First-principles data

## Al diffusion along the (11-24)[1-100] symmetric tilt grain boundary in hcp Ru
RPBE results
remark: the same calculation in r2SCAN missed its lab check
solute segregation energy from the preferred site in bulk ruthenium (negative for binding): -0.50 eV